DFT results

[DFT-r2SCAN] Mo replacing Co at the Σ11 (113)[1-10] STGB in fluorite-structure CoSi2, solute coverage of one atom per 0.94 nm² (remark: not checked against measurements): segregation energy from its most stable form, off the lattice sites beside an empty Co site, in bulk CoSi2 (negative if bound) (most stable site) = -1.75 eV
[DFT-r2SCAN] Ti substituting for Co at the coincidence interface of Si-terminated CoSi2(111) with N-terminated WC-type TaN(0001), solute in place of Co, 0.5 Å away from the interface plane, areal density one solute per 0.86 nm², 7:12 cell matching, rotation angle 10.9°, TaN in-plane strains of -2.2% and -2.2% (remark: not checked against measurements; an idealized interface, with no sites tried inside the TaN; a lower structure may exist; the clean interface may be only metastable): segregation energy from its most stable form, off the lattice sites beside an empty Co site, in bulk CoSi2 (negative if bound) = -2.91 eV
[DFT-r2SCAN] Mg substituting for Co at the coincidence interface of Si-terminated CoSi2(111) with Ru(0001), solute on the most open Co site, interfacial coverage 1 atom / 0.86 nm², surface cells matched 7:13, rotation 5.2°, Ru strained 2% and 2% (remark: not checked against measurements; an idealized interface, with no sites tried inside the Ru): segregation energy from its most stable form, off the lattice sites beside an empty Co site, in bulk CoSi2 (negative if bound) = -2.49 eV